| compound | space group | case | method | remark | density of states within about 0.2 eV of the Fermi level [states/eV per atom] |
|---|---|---|---|---|---|
| Sc3AuGa2 | #123 | (1 1 0) surface plane, 4.8 Å film | HSE06 | doubtful | 0.548 |
| Ba3LaAg4 | #123 | (1 1 0) surface plane, 5.6 Å film | optB88-vdW | - | 0.815 |
| HfAu5 | #65 | (0 1 0) surface plane, 18.1 Å film | HSE06 | - | 0.365 |
| Ti5AlSb2 | I4/mcm | (101) surface, 11.5 Å film | r2SCAN | - | 1.004 |